{"compound": "clean W(110)", "system": "reaction Ta(NMe2)5 → Ta(NMe2)4* + NMe2* (Ta(NMe2)5 = pentakis(dimethylamido)tantalum) at a full inhibitor layer of butanethiol (bound by BuSH → C4H9* + S* + ½ H2; 2.7 per nm²), A = 1.48 nm² per cell", "method": "r2SCAN+rVV10", "remark": "not checked against measurements; an unconfirmed saddle; the inhibitors move aside, over an unknown barrier", "transition-state energy relative to the separated reactants [eV]": 1.22, "barrier height measured from the adsorbed state [eV]": 2.18, "change in transition-state energy due to the inhibitor (inhibited − uninhibited, most favorable site on each) [eV]": 3.77}
{"compound": "Ru(0001), with a quarter layer of O in hcp hollows (2×2)", "system": "Si atom (in ISi; bonded to I, and to O and Ru of the surface) of reacted SiI4 (split into ISi (on O and Ru) and 3 × I (on Ru)), coverage 0.99 per nm²", "method": "RPBE ΔSCF on r2SCAN+rVV10 geometries", "remark": "its lab check passed, but had no case like this; other products may be lower", "Si 2p3/2 core-level binding energy (CLBE, Fermi-level reference, aligned to one measured peak) [eV]": 100.22}
{"compound": "gas-phase ion-pair formation e⁻ + GaF3(PMe3) → GaF2(PMe3)⁺ + F⁻ + e⁻", "method": "B2GP-PLYP-D3(BJ)//ωB97X-D3(BJ)", "remark": "not checked against measurements", "thermochemical threshold at 0 K [eV]": 8.44}
{"compound": "additional H atom in a-Cu50Zr50", "system": "single cell, lowest-energy site, Zr neighbors at 2.03, 2.06, 2.08 and 2.09 Å, no ZPE", "method": "RPBE on rescaled r2SCAN geometries", "remark": "the same calculation in r2SCAN missed its lab check on diffusion barriers; a learned potential made the glass", "solution energy per atom at the most stable site relative to H2 gas [eV]": -0.64}
{"compound": "La-doped tetragonal (P42/nmc) Hf0.5Zr0.5O2 with La on 6.25% of cation sites and compensating vacancies on 1.56% of O sites", "system": "polar-phase (111) in-plane lattice, ε∥ = -1%, this phase in its lowest-energy epitaxial orientation, single quasirandom Hf15Zr15La2O63 supercell", "method": "r2SCAN+rVV10", "remark": "the tetragonal cell is distorted, and is tetragonal only on average", "density [g cm⁻³]": 8.107, "effective polar optical phonon frequency [1/cm]": 187}
{"compound": "NH2(ads) → NH(ads) + H(ads) on Ir(111) with a preadsorbed NH density of 7.8 nm⁻²", "system": "in-plane cell area 1.03 nm²", "method": "r2SCAN+rVV10//rev-vdW-DF2", "remark": "not checked against measurements", "ΔrE for separately adsorbed species [eV]": 0.16}
{"compound": "an isolated pair of neutral Ti and Hg atoms", "system": "lowest electronic state found, positive if the Hg end is positive", "method": "scalar-relativistic r2SCAN", "net electric dipole at a pair distance of 2.2 Å [D]": -0.67, "net electric dipole at a pair distance of 2.4 Å [D]": -0.60, "net electric dipole at a pair distance of 2.6 Å [D]": -0.61}
{"compound": "initially bare GaN(10-10), after adsorbing 3.0 HF per nm²", "system": "reaction HF(g) → HF(surface, split or whole), 0.99 nm² cell", "method": "RPBE//r2SCAN+rVV10", "remark": "not checked against measurements", "average reaction energy from zero to this coverage [eV]": -2.33, "coverage-averaged reaction energy, 2.0 nm⁻² → this coverage [eV]": -2.06}
{"compound": "H-covered Si(001)-2×1", "system": "reaction SnCl4(g) + H* → SnCl3* + HCl(g) (exchange with a surface group; the two bonds swap partners) at a surface Si atom, 2.36 nm² cell", "method": "r2SCAN+rVV10", "remark": "other bonds change too", "R(Sn-Si) in the transition-state geometry, new bond [Å]": 2.58, "R(Cl-H) in the transition-state geometry, new bond [Å]": 1.87, "d(Sn–Cl) at the TS (bond cleaved) [Å]": 2.74, "d(Si–H) at the TS (bond cleaved) [Å]": 1.78, "minimum possible magnitude of the imaginary frequency at the saddle point [1/cm]": 670}
{"compound": "formation of CH2C* and C* from CH2CC* on the Mo/N-terminated (001) facet of β-phase Mo2N", "method": "RPBE//rev-vdW-DF2", "remark": "the program warned about an electronic state", "activation energy from the adsorbed reactant [eV]": 1.57}
{"compound": "the gas-phase dissociative electron attachment e⁻ + RhCl(OH) → Rh(OH) + Cl⁻", "method": "PBE0-D3(BJ)//ωB97X-D3(BJ)", "remark": "not checked against measurements", "thermochemical threshold at 0 K [eV]": 0.06}
{"compound": "CHCHCCHCH on the (110) surface of molybdenum", "method": "RPBE//rev-vdW-DF2", "remark": "the same calculation in rev-vdW-DF2 missed its lab check", "reaction energy of formation from gaseous CH4 and gaseous H2 [eV]": 5.07}
{"compound": "reaction Nb(NH2)5(g) → Nb(NH2)4(g) + NH2(g)", "method": "B2GP-PLYP-D3(BJ)//ωB97X-D3(BJ)", "remark": "not checked against measurements", "bond dissociation energy at 0 K [eV]": 2.84}
{"compound": "surface-hydroxylated m-ZrO2(-111) (4.5 OH_br/nm²)", "system": "C atom (bonded to H and 2 C; one of 5 alike) of intact adsorbed aniline, surface concentration Γ = 0.75 nm⁻²", "method": "r2SCAN ΔSCF on r2SCAN+rVV10 geometries", "remark": "its lab check passed, but had no case like this; a bond of the surface opens", "EB(C 1s) (adsorbate-free surface E_vac = 0, calibrated to one experimental line) [eV]": 289.31}
{"compound": "HfO2/SiO2 stack on a (110)-oriented silicon substrate, with SiO2 next to the silicon", "system": "interface 3, the second interface of SiO2 with HfO2", "method": "TASK", "remark": "one small model of the interface; the same calculation in HSE06 missed its lab check", "ΔEV, EV(a-SiO2) − EV(a-HfO2) [eV]": -0.65, "height of the amorphous HfO2 conduction band edge above that of amorphous SiO2 [eV]": -2.53}
{"compound": "Re", "space_group": "P63/mmc", "system": "Al on Re's site", "method": "r²SCAN", "Bader charge on Al [e]": 1.99, "magnetic moment on the Al atom [Bohr magnetons]": 0.0, "Ω_rel [Å³]": -0.2, "closest Al-Re contact [Å]": 2.76}